Calculated properties

With GGA-PBEsol, we obtain for monoclinic GeSnSSe (space group #8) a volume of 23 Å³/atom.